Simulation summary

oxygen vacancy near the interface between Al₂O₃ and In-terminated InAs(001), 4.5 Å into the amorphous Al2O3 from interface 2, the lower cation-terminated (001) face of InAs against Al2O3, at a site bonded to 3 Al
functional: HSE06 hybrid DFT
remark: one site in one model; this method missed its lab check
A_iso(27Al) of the atom with the highest spin population, q = +1: 294.0 MHz

oxygen-vacancy–hydrogen complex near the interface of an amorphous Al₂O₃ film on amorphous SiO₂, d_int = 2.6 Å (in a-Al₂O₃, from interface #1)
functional: HSE06 hybrid DFT
remark: one site in one model; the passivant doesn't stay bonded at the defect; this method missed its lab check
A_iso(27Al) of the atom with the highest spin population, q = +2: 1020.7 MHz